DFT results

At the PET-MAD, harmonic (on a structure that the potential relaxed and DFT didn't) level, CsZnSb (space group P6₃/mmc) (element: Cs) shows a wavenumber of the lowest-lying q = 0 optical phonon computed with an ML potential (negative for an unstable mode) of 37 cm-1, a maximum phonon frequency at Γ from a machine-learned interatomic potential (no NAC) of 197 cm-1, a lowest phonon frequency at cell-doubling wavevectors from a machine-learning potential (negative if imaginary) of 22 cm-1, a most negative phonon frequency (MLIP, 0 if no imaginary modes) of 0 cm-1, a highest phonon frequency from a machine-learned interatomic potential of 203 cm-1 and a first moment of the normalised phonon DOS from a machine-learned potential of 97 cm-1.

According to r²SCAN, MnNi₃N (space group Pm3̄m) has a formation energy of -0.14 eV per atom.